Computed values

Compound	Case	Theory	Remark	Energy of the transition state relative to the neutral dangling bond alone, H2 in the gas and an electron at the conduction edge of 4H-SiC [eV]
threefold-coordinated C atom (Si_3≡C•) near the interface of SiO2 on polar 4H-SiC faces	0.8 Å into the 4H-SiC from interface 2, the C face, (000-1), of 4H-SiC against SiO2, total charge -1, reaction: C-H + H in a bond of the channel → bare C + H2	r²SCAN	one path at one site in one model; the bonds that change differ from those named; more than one step, with one saddle converged; only one step of a longer route, starting from an intermediate; the bond breaks after this top; the same calculation in HSE06 missed its lab check	0.83